First-principles data

| crystal | case | theory | shortest bond length Zr-O [Å] | longest bond length Zr-O [Å] | bond length Zr-O (to the adsorbate) [Å] | bond length Zr-C (to the adsorbate) [Å] |
|---|---|---|---|---|---|---|
| pristine monoclinic ZrO2(-111) | surface Zr atom (bonded to 6 O, and to O and C of the adsorbate; 0.9 Å below the adsorbate-free surface's top heavy atom) beside intact adsorbed CO2, coverage 0.75 per nm² | r²SCAN+rVV10 | 2.08 | 2.32 | 2.28 | 2.54 |